Calculated properties

* tetragonal Ti3MoGa2(110) slab (space group P4/mmm), 11.3 Å film: HSEsol theoretical energy gap 0.00 eV
* monoclinic Pb4SnS3Se2(010) slab (space group Cm), 6.3 Å film: r2SCAN theoretical energy gap 0.70 eV
* monoclinic Mg2RuIrZn2 (space group Pm): BLYP theoretical energy gap 0.00 eV
* tetragonal ordered Mg0.5Cd0.5S (space group P-4m2): PBEsol0 theoretical energy gap 3.78 eV
* hexagonal CrIr5(10-10) slab (space group P-62m), 4.1 Å film: PBEsol theoretical energy gap 0.00 eV
* cubic Ta4SiSe8 (space group F-43m): LDA theoretical energy gap 0.00 eV
* tetragonal WIr2In(110) slab (space group P4/mmm), 16.1 Å film: r2SCAN theoretical energy gap 0.00 eV
* LaScP2, (11-20) thin film, about 12 Å thick (on the ordered crystal's own axes), with Lu for the outermost La: HSE06 theoretical energy gap 0.00 eV